formula  system  functional  mean bond length d_O–B over 2 bonds of the defect O that forms the shortest single O–B contact [Å]  avg. O–B separation (2 B neighbours, O of the defect more distant from its closest B) [Å]
h-BN  O-O pair (ON–ON), in the -1 charge state, C1 point group, lattice fixed at experiment  RPBE  1.386  1.423